Formula  System  Functional  Remark  Result
elementary step AlBr2Cl* + * → AlBrCl* + Br* on Al3Ta(110) with Al termination  -  harmonic transition-state theory on rev-vdW-DF2  this method missed its lab check on barriers  log10 of the forward rate constant in s⁻¹ at 200 °C 8.0; log10 of the forward rate constant in s⁻¹ at 300 °C 8.9; log10 of the forward rate constant in s⁻¹ at 400 °C 9.5; log10(k_rev/s⁻¹) at 300 °C, per site at unit coverages 11.5; common logarithm of the reaction probability per molecule striking the surface from the gas at 300 °C 0.0
reaction cyclo[C(CH(CH3)2)CHCHC(CH3)(O)CHCH]* → cymene* + O* on Ru(10-15)  cymene: p-cymene  r2SCAN+rVV10//rev-vdW-DF2  not checked against measurements  energy change of the surface reaction, each species adsorbed on its own -1.47 eV